Formula  Space group  Case  Method  Remark  Result
ordered GeTe₀.₇₅Se₀.₂₅  R3m  holes  r²SCAN+SOC  The undoped crystal's own electrons and holes change the coefficient by 10 μV/K or more up to 10¹⁹ per cm³ at 600 K and up to 10²⁰ at 900 K, and the second set's often at heavier doping and lower temperature too. Those values hang on the gap, and on giving electrons and holes the same relaxation time. r2SCAN usually makes a gap too narrow. HSE06 gives these bands a gap of 0.42 eV  Seebeck coefficient at 300 K and a carrier concentration of 1e+18 cm⁻³ 495 uV/K; Seebeck coefficient at 300 K and a carrier concentration of 1e+19 cm⁻³ 306 uV/K; Seebeck coefficient at 300 K and a carrier concentration of 1e+20 cm⁻³ 135 uV/K; Seebeck coefficient at 300 K and a carrier concentration of 1e+21 cm⁻³ 34 uV/K
Y₃ZrO₆  R-3  -  r2SCAN meta-GGA  has imaginary modes  most negative phonon frequency -224 1/cm
ordered MoSe₁.₅S₀.₅  P3m1  -  r²SCAN+rVV10 and r²SCAN  -  Fröhlich electron-phonon coupling parameter for holes 0.030; hole polaron binding energy 1.1 meV; hole polaron effective mass 0.91 m_e; average LO phonon energy 36 meV
Ba₄OBr₆  P6₃mc  -  r2SCAN meta-GGA  signs depend on the cell's orientation  second-order NLO tensor element d31 0.28 pm/V; second-order NLO tensor element d33 -0.17 pm/V
RbTlO₂  R-3m  electrons in the conduction band  HSE06+SOC  -  Seebeck coefficient at 600 K and a carrier concentration of 1e+18 cm⁻³ -432 uV/K; Seebeck coefficient at 600 K and a carrier concentration of 1e+19 cm⁻³ -239 uV/K; Seebeck coefficient at 600 K and a carrier concentration of 1e+20 cm⁻³ -85 uV/K
YAlS₃  Pnma  -  r2SCAN meta-GGA  -  high-frequency edge of the phonon DOS 421 1/cm; highest LO phonon frequency at Γ 421 1/cm; phonon band center 227 1/cm; first-moment Debye temperature 436 K; largest phonon band gap 0 1/cm; zero-point energy correction 42.2 meV per atom
CdRh₂O₄  Fd-3m  -  r2SCAN meta-GGA  -  frequency of the highest polar LO mode 622 1/cm
Bi12VO20  I23  at 300 K  r²SCAN+U  metallic, and in good metals electrons carry most of the heat; the lattice part leaves out scattering by electrons, so may be too high  lattice thermal conductivity 0.93 W/(m·K); isotopically pure lattice thermal conductivity 0.93 W/(m·K); lattice thermal conductivity of a polycrystal with 100 nm grains 0.83 W/(m·K); thermal diffusivity α (lattice only) 0.43 mm²/s; isochoric heat capacity per unit volume 2.14 MJ/(m³ K); specific-heat-weighted anharmonic phonon linewidth in percent of frequency 5.0